HSE06 hybrid DFT gives CaHgO2 (P63/mmc) a calculated minimum direct band gap of 3.98 eV.
HSE06 hybrid DFT gives ilmenite-type ZnTiO3 (R-3) a calculated minimum direct band gap of 4.88 eV, a density ρ of 5.19 g/cm3 and a signed distance to the hull of all other phases (positive above) of 25 meV per atom. In experiments on it, the band gap is 3.06 eV and the density is 5.16 g/cm³.
HSE06 hybrid DFT gives cubic spinel ZnAl2S4 a calculated minimum direct band gap of 3.46 eV.
HSE06 hybrid DFT gives Sr2Pb5O12 (C2/m) a calculated minimum direct band gap of 2.50 eV.
HSE06 hybrid DFT gives K2MgBr4 (I4/mmm) a calculated minimum direct band gap of 5.22 eV.
HSE06 hybrid DFT predicts that GaSbO4 (I41md) has a calculated minimum direct band gap of 2.91 eV.
HSE06 hybrid DFT gives Tl2CuPS4 (C222) a calculated minimum direct band gap of 1.73 eV.
HSE06 hybrid DFT gives chalcopyrite CuBSe2 (I-42d) a calculated minimum direct band gap of 2.37 eV.
r2SCAN meta-GGA predicts that K2NiF4-type Cs2CdCl4 has a calculated minimum direct band gap of 4.21 eV.
r2SCAN+rVV10 gives Na3YCl6 (P-31c) a calculated minimum direct band gap of 5.74 eV.
r2SCAN meta-GGA predicts that SrLu2O4 (Pnma) has a calculated minimum direct band gap of 4.07 eV.
HSE06 hybrid DFT gives PbTi3O8 (P-421m) a calculated minimum direct band gap of 2.79 eV.